the gas-phase channel e⁻ + SbCl3·C5H5N → SbCl2·C5H5N⁺ + Cl + 2 e⁻ (py: pyridine) was studied in ωB97M-V//ωB97X-D3(BJ) (remark: not checked against measurements), where its thermochemical threshold at 0 K equals 9.41 eV.